Calculated properties

With r2SCAN, we obtain for Bi on the Y site (BiY) in trigonal FOY a nearest-neighbour Bi–O distance, charge state +2 of 2.06 Å, an off-center displacement of Bi (charge state +2) of 0.11 Å, a nearest-neighbour Bi–O distance, charge state +1 of 2.17 Å and an off-center displacement of Bi (charge state +1) of 0.12 Å.
Calculations on Bi on the Ti site (BiTi) in tetragonal O3PbTi (P4mm) with HSE06 yield a nearest-neighbour Bi–O distance, charge state +1 of 1.99 Å, an off-center displacement of Bi (charge state +1) of 0.15 Å, a nearest-neighbour Bi–O distance, charge state -1 of 2.17 Å and an off-center displacement of Bi (charge state -1) of 0.16 Å.